Calculated properties

| Formula | Symmetry | System | Functional | Remark | Formation energy from the elements [eV atom⁻¹] |
|---|---|---|---|---|---|
| In4Al3GaSe4Te4 | - | two-dimensional crystal | PW91 | doubtful: it includes the strain energy of another functional's geometry | -0.45 |
| MoSeTe | - | sheet | r²SCAN | doubtful: it includes the strain energy of another functional's geometry | -0.49 |
| WMoTe3Se | - | two-dimensional crystal | GGA-PBEsol | - | -0.27 |
| IrAgTe4 | P21/c | - | GGA-PBEsol | - | -0.18 |